Computed values

1. YPdSn [P31m, no. 157], platinum on the palladium site (Pt_Pd) (next to 6 Sn and 3 Y), 1-in-9 replacement: HISS near-Fermi-level density of states (DOS, window half-width ≈ 0.4 eV) 0.295 states/eV per atom
2. MgCd2S3(10-10) [P-3m1, no. 164], 9.8 Å thick film: r2SCAN ionisation energy 5.3 eV
3. Rh2Cu5(001) [C2/c, no. 15], 10.0 Å thick film: HSEsol calculated bandgap energy 0.0 eV
4. ZrNi2Si2 [I4/mmm, no. 139], tantalum on the zirconium site (Ta_Zr), 1-in-5 replacement: SG4 substitutional energy 1.6 eV
5. Sc2Zn2Sn [P4/mbm, no. 127]: HSE06 (remark: doubtful: it includes the strain energy of another functional's geometry) enthalpy of formation -0.5 eV atom⁻¹
6. HfIrCuAl [F-43m, no. 216], zirconium on the hafnium site (Zr_Hf), 1-in-8 replacement: BLYP (remark: doubtful: it includes the strain energy of another functional's geometry) substitutional energy 0.0 eV
7. CuTe2Se2 [P-1, no. 2], neutral antisite selenium on the tellurium sublattice (Se_Te), 30-site supercell: HSE06 near-Fermi-level density of states (DOS, window half-width ≈ 0.4 eV) 0.300 states/eV per atom
8. ScZn2Ga2(100) [I4/mmm, no. 139], 7.8 Å thick film: PBEsol specific surface energy 1.4 J m⁻²